Calculated properties

GGA-PBEsol predicts that BaCu2Al (010) (space group Pmmn) (slab thickness = 6.9 Å) has a work function Φ of 3.54 eV. r²SCAN predicts that Zn substituting for Fe (Zn_{Fe}) in HfFe6Ge4Si2 (space group P6/mmm) (1 of 18 replaced) (remark: doubtful: this method may have relaxed the cell to another structure than the given one) has a ΔE_sub of 0.91 eV. PET-OMat-S (machine-learned potential) predicts that CoVO4 (space group C2/m) (remark: without LO-TO splitting) has a top zone-centre optical mode of 938 cm-1. LDA gives TiRuFeGe (110) (space group F-43m) (slab thickness = 6.2 Å) a largest single-site spin moment (m_max) of 1.290 μ_B.